## RbKPtTe2 (Imm2)
DFT-r2SCAN results
bulk modulus K: 25 GPa

## intermetallic La₂NiPdZn (Cm)
DFT-PBEsol results
bulk modulus K: 83 GPa

## Mg3ZnV2O8 (R-3m)
MACE-MPA-0 (machine-learned potential) results
bulk modulus K: 155 GPa

## NaTi2TaO6 (R-3)
DFT-PBEsol results
bulk modulus K: 122 GPa

## intermetallic IrNiCuAl (F4̄3m)
DFT-PBEsol results
bulk modulus K: 217 GPa

## Bi₃In₃Se₃S₅ (P1)
PET-OMAD-S (machine-learned potential) results
bulk modulus K: 51 GPa

## intermetallic HfTiV₃Mo₂ (C2/m)
PET-MAD-S 1.6 (machine-learned potential) results
bulk modulus K: 152 GPa

## Ca2AgAuAs2 (P-6m2)
PET-MAD-S 1.6 (machine-learned potential) results
bulk modulus K: 61 GPa

## YSc₂GaC (yttrium scandium gallium carbide) (P4/mmm)
DFT-HSE06 results
bulk modulus K: 100 GPa

## intermetallic Pd₄Ag₅ (I4/mmm)
PET-OMAD-S (machine-learned potential) results
bulk modulus K: 145 GPa

## Hf₈Zr₃TiN₄ (hafnium zirconium titanium nitride) (C2/m)
PET-MAD-S 1.6 (machine-learned potential) results
bulk modulus K: 131 GPa

## MgPt3Ga3 (R-3)
PET-OMAD-S (machine-learned potential) results
bulk modulus K: 140 GPa

## Cd₂PbRbCsSe₄ (Cm)
PET-OMAD-S+D3(BJ) (machine-learned potential) results
bulk modulus K: 30 GPa

## MgCdS₂ (magnesium cadmium sulfide) (P4̄m2)
DFT-r2SCAN results
bulk modulus K: 60 GPa

## LiSrSb (lithium strontium antimonide) (P4/nmm)
PET-MAD-S 1.6 (machine-learned potential) results
bulk modulus K: 35 GPa

## ZrTaCoSi₂ (zirconium tantalum cobalt silicide) (I4̄m2)
PET-OMat-S (machine-learned potential) results
bulk modulus K: 164 GPa